Computed values

Task: estimate the r2SCAN+U result for CaCuMg30O32 (P4/mmm).
Answer: largest atomic magnetic moment 0.71 μB, saturation magnetization 0.00 T and energy change from FM to the most stable non-FM ordering -2 meV per magnetic atom

Task: estimate the PBEsol result for Ba2TmCu3O7 (TmBCO) (Pmmm).
Answer: incompressibility 133 GPa

Task: estimate the r²SCAN result for O3PaTl (Pm-3m).
Answer: incompressibility 147 GPa

Task: estimate the DD-RSH-CAM with spin-orbit coupling result for Ag2CdSiTe4 (I-4).
Answer: calculated E_gap 1.48 eV